Computed values

formula & symmetry & theory & result \\
\hline
BaMnRhP2 & I-4m2 & MACE-MPA-0 (machine-learned potential) & shear modulus (Hill average) 36.87 GPa; Young's modulus (Hill average) 92.55 GPa; elastic constant C11 141.8 GPa; elastic constant C12 34.80 GPa; elastic constant C13 44.26 GPa; elastic constant C33 67.50 GPa \\
Cs$_2$TiCl$_4$Br$_2$ & C2/m, No. 12 & vdW-DF2 & shear modulus (Hill average) 7.18 GPa; Young's modulus (Hill average) 18.82 GPa; Poisson's ratio (Hill average) 0.311; longitudinal speed of sound in a polycrystal 2.741 km/s; transverse speed of sound in a polycrystal 1.437 km/s \\
Ca$_3$Be$_2$Cu$_2$As$_4$ & P$\bar{3}$m1, No. 164 & PET-OMAD-S (machine-learned potential) & shear modulus (Hill average) 43.93 GPa; Young's modulus (Hill average) 108.7 GPa; elastic constant C11 154.8 GPa; elastic constant C12 45.28 GPa; elastic constant C13 34.74 GPa; elastic constant C33 98.53 GPa \\
ScLaSi$_2$ & Amm2, No. 38 & PET-OMat-S (machine-learned potential) & shear modulus (Hill average) 41.32 GPa; Young's modulus (Hill average) 104.8 GPa; Poisson's ratio (Hill average) 0.268; longitudinal speed of sound in a polycrystal 5.405 km/s; transverse speed of sound in a polycrystal 3.044 km/s; elastic Debye temperature 358.0 K \\
GaAl4P5 & I-4 & PET-OMAD-S+D3(BJ) (machine-learned potential) & shear modulus (Hill average) 43.04 GPa; Young's modulus (Hill average) 110.8 GPa; elastic constant C11 135.1 GPa; elastic constant C12 57.82 GPa; elastic constant C13 67.97 GPa; elastic constant C33 125.0 GPa \\
CoPSe & Pmn2$_1$, No. 31 & MACE-MPA-0 (machine-learned potential) & shear modulus (Hill average) 82.41 GPa; Young's modulus (Hill average) 207.2 GPa; Poisson's ratio (Hill average) 0.257; longitudinal speed of sound in a polycrystal 6.365 km/s; transverse speed of sound in a polycrystal 3.641 km/s; elastic Debye temperature 488.0 K \\
CaFeS$_2$O$_8$ & C2/m, No. 12 & MACE-MPA-0 (machine-learned potential) & shear modulus (Hill average) 28.35 GPa; Young's modulus (Hill average) 72.60 GPa; Poisson's ratio (Hill average) 0.281; longitudinal speed of sound in a polycrystal 5.580 km/s; transverse speed of sound in a polycrystal 3.082 km/s; elastic Debye temperature 430.9 K \\
NiAlP & F$\bar{4}$3m, No. 216 & MACE-MPA-0 (machine-learned potential) & shear modulus (Hill average) 25.99 GPa; Young's modulus (Hill average) 73.24 GPa; elastic constant C11 150.6 GPa; elastic constant C12 125.5 GPa; elastic constant C44 42.07 GPa; Poisson's ratio (Hill average) 0.409 \\
AlAsSnSe & P3m1, No. 156 & rVV10 & shear modulus (Hill average) 17.67 GPa; Young's modulus (Hill average) 44.57 GPa; elastic constant C11 83.17 GPa; elastic constant C12 21.42 GPa; elastic constant C13 17.97 GPa; elastic constant C33 31.25 GPa \\
AuAgCu & I4mm, No. 107 & EAM (force field) & shear modulus (Hill average) 38.21 GPa; Young's modulus (Hill average) 104.6 GPa; elastic constant C11 196.1 GPa; elastic constant C12 88.27 GPa; elastic constant C13 118.6 GPa; elastic constant C33 150.1 GPa \\
ScRhPtIn & I$\bar{4}$m2, No. 119 & PET-OMat-S (machine-learned potential) & shear modulus (Hill average) 62.67 GPa; Young's modulus (Hill average) 164.5 GPa; elastic constant C11 204.2 GPa; elastic constant C12 104.4 GPa; elastic constant C13 125.6 GPa; elastic constant C33 197.5 GPa \\
Ca$_2$Bi$_2$O$_7$ & C2/m, No. 12 & GGA-PBEsol & shear modulus (Hill average) 21.32 GPa; Young's modulus (Hill average) 58.05 GPa; Poisson's ratio (Hill average) 0.361; longitudinal speed of sound in a polycrystal 4.301 km/s; transverse speed of sound in a polycrystal 2.004 km/s \\
MgHf3N4 & Pm-3m & PET-MAD-S 1.6 (machine-learned potential) & shear modulus (Hill average) 174.2 GPa; Young's modulus (Hill average) 422.1 GPa; elastic constant C11 532.3 GPa; elastic constant C12 99.14 GPa; elastic constant C44 150.6 GPa; Poisson's ratio (Hill average) 0.211 \\
In$_2$PSb & C2/m, No. 12 & PET-OMat-S (machine-learned potential) & shear modulus (Hill average) 18.64 GPa; Young's modulus (Hill average) 49.74 GPa; Poisson's ratio (Hill average) 0.334; longitudinal speed of sound in a polycrystal 3.444 km/s; transverse speed of sound in a polycrystal 1.718 km/s; elastic Debye temperature 195.9 K \\
In4AlPN4 & Imm2 & PET-MAD-S 1.6 (machine-learned potential) & shear modulus (Hill average) 54.26 GPa; Young's modulus (Hill average) 142.1 GPa; highest zone-centre vibration of the computed cell 664.0 cm⁻¹; energy of mixing from In4AlP5 and In4AlN5 in the Imm2 structure 98.43 meV/atom; Poisson's ratio (Hill average) 0.309; Vickers hardness (empirical estimate) 8.194 GPa \\
Y$_2$Ga$_3$N$_5$ & Imm2, No. 44 & PET-MAD-S 1.6 (machine-learned potential) & shear modulus (Hill average) 84.65 GPa; Young's modulus (Hill average) 214.6 GPa; Poisson's ratio (Hill average) 0.268; longitudinal speed of sound in a polycrystal 6.690 km/s; transverse speed of sound in a polycrystal 3.768 km/s; elastic Debye temperature 534.5 K \\
ZrTiSi & P4/nmm, No. 129 & PET-MAD-S 1.6 (machine-learned potential) & shear modulus (Hill average) 53.73 GPa; Young's modulus (Hill average) 138.9 GPa; energy relative to the P-62m structure 19.28 meV/atom; Poisson's ratio (Hill average) 0.293 \\
La$_2$AsTe & P4/mmm, No. 123 & PET-OMat-S (machine-learned potential) & shear modulus (Hill average) 30.55 GPa; Young's modulus (Hill average) 78.50 GPa; elastic constant C11 100.1 GPa; elastic constant C12 64.28 GPa; elastic constant C13 17.26 GPa; elastic constant C33 149.5 GPa \\
Na$_3$TiF$_7$ & R3m, No. 160 & GGA-PBEsol & shear modulus (Hill average) 10.23 GPa; Young's modulus (Hill average) 28.26 GPa; elastic constant C11 43.65 GPa; elastic constant C12 32.84 GPa; elastic constant C13 32.30 GPa; elastic constant C33 88.55 GPa \\
AlSc4InN6 & P3m1 & PET-OMAD-S (machine-learned potential) & shear modulus (Hill average) 135.2 GPa; Young's modulus (Hill average) 329.9 GPa; elastic constant C11 388.7 GPa; elastic constant C12 107.7 GPa; elastic constant C13 90.21 GPa; elastic constant C33 411.9 GPa \\
BaRhSi3 & I4mm & SevenNet-0 (machine-learned potential) & shear modulus (Hill average) 23.66 GPa; Young's modulus (Hill average) 65.29 GPa; elastic constant C11 117.0 GPa; elastic constant C12 72.57 GPa; elastic constant C13 78.11 GPa; elastic constant C33 125.4 GPa \\
KZrF$_5$ & Immm, No. 71 & GGA-PBEsol & shear modulus (Hill average) 12.12 GPa; Young's modulus (Hill average) 31.79 GPa; Poisson's ratio (Hill average) 0.311; longitudinal speed of sound in a polycrystal 4.092 km/s; transverse speed of sound in a polycrystal 2.143 km/s \\
Sc$_2$AsN & P4/mmm, No. 123 & PET-OMat-S (machine-learned potential) & shear modulus (Hill average) 73.42 GPa; Young's modulus (Hill average) 179.7 GPa; elastic constant C11 205.4 GPa; elastic constant C12 72.27 GPa; elastic constant C13 44.24 GPa; elastic constant C33 242.0 GPa \\
Mn$_2$FeZn & F$\bar{4}$3m, No. 216 & PET-OMat-S (machine-learned potential) & shear modulus (Hill average) 49.81 GPa; Young's modulus (Hill average) 128.9 GPa; elastic constant C11 119.0 GPa; elastic constant C12 97.11 GPa; elastic constant C44 118.7 GPa; Poisson's ratio (Hill average) 0.294 \\